Computed values

Formula  System  Method  κL,c(150 K) from DFT (r2SCAN) + phonon BTE [W/mK]
chalcopyrite zinc silicon arsenide  temperature: 150  r2SCAN meta-GGA  49.67